With B2GP-PLYP-D3(BJ)//ωB97X-D3(BJ), we obtain for the gas-phase EI fragmentation pathway Mg(OAc)2 + e⁻ → [Mg(OAc)]⁺ + OAc + 2e⁻ (remark: not checked against measurements) a thermochemical threshold energy at 0 K of 12.30 eV. With r²SCAN, we obtain for a free-standing 1.05 nm thick (110) film of RhAl [Pm-3m] (5 atomic layers, with 8 H atoms/nm² adsorbed in an ordered layer on the top face, 300 K, current along [1-10]) (remark: not checked against measurements) a ballistic conductance per width (Fermi level shifted by -0.2 eV) of 6.14 G₀/nm, a ballistic conductance per width (Fermi level shifted by -0.1 eV) of 6.01 G₀/nm, a ballistic conductance per width (Fermi level shifted by +0.1 eV) of 4.88 G₀/nm and a ballistic conductance per width (Fermi level shifted by +0.2 eV) of 5.11 G₀/nm.